reduced-density amorphous InGaZnO₄ (ρ = 5.24 g cm⁻³), Ga atom (bonded to 4 O at 1.85 to 1.94 Å), pristine, quenched model 2 / r2SCAN with semicore states (remark: such values missed their lab check; a learned potential made the glass) / ⁷¹Ga quadrupole coupling C_Q (eQV_zz/h): 18.8 MHz